Computed values

We ran MACE-MPA-0 (machine-learned potential) on NaAuCl4 (space group C2/c) and found that its heat of formation is -0.96 eV per atom. We ran GW (G0W0@PBEsol) on As4Sn3 (space group P-43m, cubic) (at a pressure of 3 GPa) and found that its calculated direct gap E_g,dir is 0.976 eV. We ran r2SCAN meta-GGA on Au3Cu3Pt2 (space group Pm, monoclinic) (Pm-ordered, unlike-pair fraction 43%) and found that its optical reflectance for 589 nm light is 67.75 %, its real part of the complex refractive index at 589 nm is 1.832, its Im(ñ) at 589 nm is 3.834 and its Im(ñ) at 193 nm is 1.592. When CdCu2S2Se2Si (space group C2, monoclinic) is calculated with PBEsol+D3, the heat of formation is -0.49 eV per atom. We ran SevenNet-0 (machine-learned potential) on GeRb2Se4Zn (space group P4/nbm, tetragonal) and found that its volume per atom is 29.8 Å³/atom. We ran DFT (PBEsol) on Ge2W (space group I4/mmm, tetragonal) (+3.6% (001) biaxial strain, out-of-plane dimension fixed) and found that its N(E) within ~0.2 eV of E_F is 0.289 states/eV per atom, its mean Fermi speed is 4.098 10⁵ m/s, its ΔE vs. the undeformed cell is 51.60 meV per atom and its average in-plane stress (tensile positive) is 14.11 GPa. Measurements on Hf2La2O7 (pyrochlore, Fd-3m) find a density of 7.84 g/cm³. We ran r2SCAN meta-GGA on Hf2La2O7 (space group C2/m, monoclinic) and found that its density ρ is 6.282 g/cm³, its mean NN distance is 2.040 Å, its length of lattice vector a is 7.094 Å, its unit-cell edge length b is 10.09 Å, its lattice parameter c is 5.615 Å and its conventional unit-cell parameter β is 100.8 deg. We ran HSE06+D3 on C10H6Cl2N2S2 (space group P-1, triclinic) (at a pressure of 4 GPa) and found that its longest center-to-vertex distance in the N coordination polyhedron is 1.371 Å and its relative change in volume ΔV/V_0 is -18.45 %. When MoTi3NiSi7 (space group Pmm2) (on the lattice of MoCo3NiSi7) is calculated with vdW-DF2, the calculated energy gap is 0.00 eV. We ran r2SCAN meta-GGA on AsGa3InP3 (space group R3m, rhombohedral) and found that its heat of formation is -0.42 eV per atom. We ran r2SCAN meta-GGA on CuGe (space group P213, cubic) and found that its volume per atom is 14.8 Å³/atom. We ran MACE-MPA-0 (machine-learned potential) on Al2CoCu2PtZr2 (space group P-4m2, tetragonal) (remark: without LO-TO splitting) and found that its highest-frequency Γ mode without LO–TO splitting is 278 cm⁻¹.